HSE06 run on SrYAgSe3 [Cmcm] finished: D_calc = 5.597 g/cc, mean distance to the closest neighbouring atom = 2.742 Å, a-axis lattice constant = 4.180 Å, cell parameter along the b axis = 13.81 Å, cell parameter along the c axis = 10.71 Å, ⟨d⟩ from the Ag site to its 4 NNs = 2.619 Å